{"compound": "RbTl3Br4", "space_group": "P3m1, #156", "method": "DFT-r2SCAN", "calculated band gap [eV]": 2.33}
{"compound": "irarsite (IrAsS)", "space_group": "P213, #198", "method": "G0W0 with spin-orbit coupling", "calculated band gap [eV]": 2.12}
{"compound": "Y2CuO4", "space_group": "Cmce, #64", "method": "DFT-PBEsol", "calculated band gap [eV]": 0.00}
{"compound": "Ag2GeTe3", "space_group": "Cc, #9", "method": "DFT-HSE06", "calculated band gap [eV]": 0.61, "lab value": "Ag2GeTe3 (phase not stated): band gap = 0.25 eV (thermal gap, transport)"}
{"compound": "Li2NdGa", "space_group": "Fm-3m, #225", "method": "DFT-r2SCAN", "remark": "4f levels left out", "calculated band gap [eV]": 0.00}
{"compound": "Na2WTcO6", "space_group": "P21/c, #14", "method": "r2SCAN+rVV10", "calculated band gap [eV]": 0.00}
{"compound": "Ca3Mn2Bi2Te2", "space_group": "R-3m, #166", "method": "DFT-r2SCAN", "calculated band gap [eV]": 0.51}
{"compound": "LiNdS2", "space_group": "R-3m, #166", "method": "DFT-HSE06", "remark": "4f levels left out", "calculated band gap [eV]": 2.62}
{"compound": "CsMn4As3", "space_group": "P4/mmm, #123", "method": "r2SCAN+rVV10", "calculated band gap [eV]": 0.61}
{"compound": "α-EuB3O6", "method": "DFT-r2SCAN", "calculated band gap [eV]": 0.05}
{"compound": "Tl2C6S", "space_group": "P-3m1, #164", "method": "DFT-HSE06", "calculated band gap [eV]": 0.00}
{"compound": "hexagonal Laves phase YOs2", "method": "DFT-PBE", "calculated band gap [eV]": 0.00, "lab value": "band gap = 0 eV (C14, a metal, no gap)"}
{"compound": "LiBa2NpO6", "space_group": "Fm-3m, #225", "method": "DD-r2SCANH with spin-orbit coupling", "calculated band gap [eV]": 3.45}
{"compound": "TlCuRe2O8", "space_group": "P-3m1, #164", "method": "DFT-HSE06", "calculated band gap [eV]": 2.54}
{"compound": "SrCuF5", "space_group": "C2/c, #15", "method": "DFT-HSE06", "calculated band gap [eV]": 3.48}
{"compound": "Be2BPN4", "space_group": "Pmn21, #31", "method": "DFT-HSE06", "calculated band gap [eV]": 6.11}